LaZnPO in P4/nmm
functional: r2SCAN+rVV10
density: 5.84 g/cm³
energy above competing phases: -113 meV/atom
cohesive energy: 5.19 eV/atom

ZnNiF6 in R-3
functional: DFT-r2SCAN
density: 4.47 g/cm³
energy above competing phases: -99 meV/atom
cohesive energy: 3.48 eV/atom